r2SCAN run on barium yttrium oxide (BaY2O4) in No. 227, under biaxial strain of +2.25% in the (110) plane, other dimensions fixed finished: mean distance to the nearest neighbour = 2.361 Å, shortest distance from O to its first shell of neighbours = 2.324 Å, longest distance from O to its first shell of neighbours = 2.567 Å
r2SCAN+D3(BJ) run on Bi3SbS4Br4 in P1, +2.4% biaxial strain in the (100) plane, other dimensions held finished: mean distance to the nearest neighbour = 2.698 Å, shortest distance from Sb to its first shell of neighbours = 2.471 Å, longest distance from Sb to its first shell of neighbours = 2.552 Å
PBEsol run on TaMoN2 in Cmc21, on the lattice of TaNbN2 finished: mean distance to the nearest neighbour = 2.194 Å, mean distance from the Mo site to its 6 nearest neighbours = 2.222 Å
r2SCAN run on ordered TaNbGe0.5Si0.5 in No. 99, in the unit cell of Ta2Zr2GeSi finished: mean distance to the nearest neighbour = 2.690 Å, mean distance from the Nb site to its 8 nearest neighbours = 2.737 Å
HSE06 run on Ca6ZrSe8 in No. 225, under biaxial strain of -2.25% in the (001) plane, other dimensions fixed finished: mean distance to the nearest neighbour = 2.805 Å, shortest distance from Ca to its first shell of neighbours = 2.883 Å, longest distance from Ca to its first shell of neighbours = 2.954 Å
HSE06+D3 run on CdI2-type silicon(IV) sulfide, under biaxial strain of +3% in the (0001) plane, other dimensions fixed finished: mean distance to the nearest neighbour = 2.322 Å, shortest distance from S to its first shell of neighbours = 2.322 Å, longest distance from S to its first shell of neighbours = 2.322 Å
r2SCAN run on TiMoRu3Ir3 in No. 99, in the unit cell of TiMoRu3Ni3 finished: mean distance to the nearest neighbour = 2.608 Å, mean distance from the Ir site to its 12 nearest neighbours = 2.636 Å
HSE06 run on ordered Mg0.5Zn0.5SnAs2 in No. 7, in the unit cell of MgZnGe2As4 finished: mean distance to the nearest neighbour = 2.439 Å, mean distance from the Sn site to its 4 nearest neighbours = 2.538 Å
r2SCAN run on SrCd2Bi2 in No. 12, in the unit cell of SrZn2Bi2 finished: mean distance to the nearest neighbour = 2.964 Å, mean distance from the Cd site to its 4 nearest neighbours = 2.909 Å
r2SCAN run on Hf2TiN2 in No. 166, sheared by +2.25% between the [0001] and [1-100] axes finished: mean distance to the nearest neighbour = 2.190 Å, shortest distance from Ti to its first shell of neighbours = 2.168 Å, longest distance from Ti to its first shell of neighbours = 2.195 Å
r2SCAN run on SrGa2Se2Te2 in No. 66, in the unit cell of BaGa2Se2Te2 finished: mean distance to the nearest neighbour = 2.646 Å, mean distance from the Sr site to its 8 nearest neighbours = 3.509 Å
r2SCAN run on MgB2C2 in Pnnm, +5.4% shear strain between [010] and [001] finished: mean distance to the nearest neighbour = 1.710 Å, shortest distance from C to its first shell of neighbours = 1.570 Å, longest distance from C to its first shell of neighbours = 1.595 Å
HSE06 run on ordered Mg0.4Hg0.2Zn0.4Se in No. 160, under uniaxial strain of +3% in the [11-20] direction, other dimensions fixed finished: mean distance to the nearest neighbour = 2.545 Å, shortest distance from Se to its first shell of neighbours = 2.481 Å, longest distance from Se to its first shell of neighbours = 2.666 Å
HSE06 run on strontium hexafluoroplumbate(IV) (SrPbF6) in No. 166, in the unit cell of SrGeF6 finished: mean distance to the nearest neighbour = 2.084 Å, mean distance from the Pb site to its 6 nearest neighbours = 2.014 Å
HSE06 run on AuPO4 in I-4, on the lattice of AuAsO4 finished: mean distance to the nearest neighbour = 1.619 Å, mean distance from the P site to its 4 nearest neighbours = 1.545 Å
r2SCAN run on KInO2 in No. 194 finished: mean distance to the nearest neighbour = 2.348 Å, lattice constant a = 3.312 Å, lattice constant c = 12.24 Å, mean distance from the In site to its 6 nearest neighbours = 2.227 Å
r2SCAN run on AgGaSeTe in I212121, on the lattice of AgAlSeTe finished: mean distance to the nearest neighbour = 2.547 Å, mean distance from the Ga site to its 4 nearest neighbours = 2.528 Å
r2SCAN run on Sc4CS2 in Cmmm, on the lattice of Y4CS2 finished: mean distance to the nearest neighbour = 2.451 Å, mean distance from the Sc site to its first shell of neighbours = 2.619 Å
HSE06 run on NaGaAs in No. 12, sheared by +1.12% between the [001] and [010] axes finished: mean distance to the nearest neighbour = 2.661 Å, shortest distance from Ga to its first shell of neighbours = 2.516 Å, longest distance from Ga to its first shell of neighbours = 2.612 Å
r2SCAN run on Ru2Al3 in No. 139, under biaxial strain of -4.5% in the (110) plane, other dimensions fixed finished: mean distance to the nearest neighbour = 2.437 Å, shortest distance from Ru to its first shell of neighbours = 2.413 Å, longest distance from Ru to its first shell of neighbours = 3.010 Å
HSE06 run on AgIrS2 in No. 166 (remark: doubtful: two programs disagree under PBEsol) finished: mean distance to the nearest neighbour = 2.373 Å, lattice constant c = 21.20 Å, mean distance from the Ag site to its 2 nearest neighbours = 2.381 Å
r2SCAN run on Ga3AlAs4 in R3m, on the lattice of Ga3AlP4 finished: mean distance to the nearest neighbour = 2.362 Å, mean distance from the As site to its 4 nearest neighbours = 2.364 Å
r2SCAN run on CuTlSe2 in No. 115, in the unit cell of CuInSe2 finished: mean distance to the nearest neighbour = 2.455 Å, mean distance from the Tl site to its 4 nearest neighbours = 2.672 Å
r2SCAN run on ZrTaFe2 in No. 123, in the unit cell of ZrTaRu2 finished: mean distance to the nearest neighbour = 2.734 Å, mean distance from the Fe site to its 14 nearest neighbours = 2.966 Å